Q: What does rev-vdW-DF2 give for a neutral vacancy on the nitrogen sublattice (next to 3 Mo and 1 W) in tungsten molybdenum nitride WMoN2 (P3m1) (36-site supercell, all Δμ = 0 relative to the elemental phases) (remark: doubtful: it includes the strain energy of another functional's geometry)?
A: The formation energy is 1.6 eV.

Task: estimate the PBE+D3(BJ) result for a neutral vacancy on the tellurium sublattice (next to 2 Pt and 1 Sn) in tin platinum telluride SnPtTe4 (P2/m) (24-site supercell, all Δμ = 0 relative to the elemental phases).
Answer: formation energy 1.4 eV

Task: estimate the DFT (PBE) result for the neutral carbon self-interstitial in Zr3CN (R-3) (30-site supercell, all Δμ = 0 relative to the elemental phases) (remark: doubtful: it includes the strain energy of another functional's geometry).
Answer: formation energy -1.5 eV

Q: What does DFT (PBE) give for a neutral vacancy on the tungsten sublattice in tungsten molybdenum silicide W2MoSi6 (Fmmm) (27-site supercell, all Δμ = 0 relative to the elemental phases)?
A: The formation energy is 3.3 eV.

Task: estimate the PBE+D3(BJ) result for a neutral selenium-on-sulfur antisite defect (site 1 of 5) in Sn3S5Se (P3m1) (36-site supercell, all Δμ = 0 relative to the elemental phases).
Answer: formation energy 0.3 eV

Task: estimate the PET-OMat-S (machine-learned potential) result for a neutral indium-on-aluminum antisite defect in In2AlP2Sb (Imm2) (30-site supercell, all Δμ = 0 relative to the elemental phases).
Answer: formation energy 0.4 eV

Q: What does DFT (PBE) give for a neutral lithium interstitial in MgPbSeTe (R3m) (28-site supercell, all Δμ = 0 relative to the elemental phases) (remark: doubtful)?
A: The formation energy is -0.1 eV.

Q: What does PET-MAD-S 1.6 (machine-learned potential) give for a neutral niobium-on-ruthenium antisite defect (next to 1 Nb, 3 Ta and 4 Ti) in Ti-Ta-Nb-Ru compound Ti2TaNbRu4 (R-3m) (32-site supercell, all Δμ = 0 relative to the elemental phases)?
A: The formation energy is 0.6 eV.

Task: estimate the PBEsol+D3(BJ) result for the neutral sulfur self-interstitial in indium sulfide InS (P-6m2) (supercell of 32 atoms, under indium-rich conditions) (remark: doubtful: it includes the strain energy of another functional's geometry).
Answer: formation energy 2.4 eV

Task: estimate the DFT-LDA result for a neutral vacancy on the selenium sublattice (site 3 of 4) in Hg4TiGeSe8 (C2) (28-site supercell, all Δμ = 0 relative to the elemental phases).
Answer: formation energy 1.6 eV

Task: estimate the rev-vdW-DF2 result for a neutral mercury-on-cadmium antisite defect in cesium mercury cadmium telluride Cs4HgCdTe2 (R-3m) (in-plane biaxial strain of -2%, (0001) orientation (pseudocubic {111}), 32-atom simulation cell, elemental phases as reference) (remark: doubtful: it includes the strain energy of another functional's geometry).
Answer: formation energy -0.5 eV

Task: estimate the DFT (PBE) result for a neutral vacancy on the hafnium sublattice in HfNbCN (R3m) (28-site supercell, all Δμ = 0 relative to the elemental phases).
Answer: formation energy 3.9 eV